First-principles data

With r2SCAN+SOC, we obtain for the (110) surface plane of ScY2Zn (P4mm) (4.8 Å film) a theoretical band gap of 0.00 eV.

Calculations on a (10-10) film of TiNbNi2Zn2 (about 15 Å thick, with Pd for the outermost Ni) with DFT-r2SCAN yield a theoretical band gap of 0.00 eV.

With DFT-HSE06, we obtain for the (110) surface of CrRu2Zn (P4/mmm) (4.1 Å film) a theoretical band gap of 0.00 eV.

Calculations on the (100) surface plane of Hg3SSe2 (Cmc2_1) (6.4 Å film) with DFT-HSE06 yield a theoretical band gap of 1.92 eV.

With DFT-HSE06, we obtain for a (100) surface slab of Ag8Ge (about 9 Å thick, with Zn for the outermost Ag) a theoretical band gap of 0.00 eV.

With DFT-r2SCAN, we obtain for the (100) surface plane of MgZr (P4/nmm) (9.2 Å film) a theoretical band gap of 0.00 eV.

Calculations on the (010) surface plane of HgS2Te3Zn4 (Cm) (6.2 Å film) with vdW-DF3-opt1 yield a theoretical band gap of 1.53 eV.

Calculations on As4CdSi2Zn (C2) with MS1 yield a theoretical band gap of 1.35 eV.

With PBEsol+DMFT, we obtain for the (11-20) surface plane of CuNiP2Sr2 (P-6m2) (4.0 Å film) a theoretical band gap of 0.00 eV.

Calculations on GaRuSr (P4/nmm) with DFT-PBEsol yield a theoretical band gap of 0.00 eV.

Calculations on Pt4Rb2S5Se (Cm) with DFT-r2SCAN yield a theoretical band gap of 1.33 eV.

Calculations on a two-dimensional crystal of 2H-Se2V (3 layers) with HSE06+D3(BJ) (remark: doubtful) yield a theoretical band gap of 0.48 eV.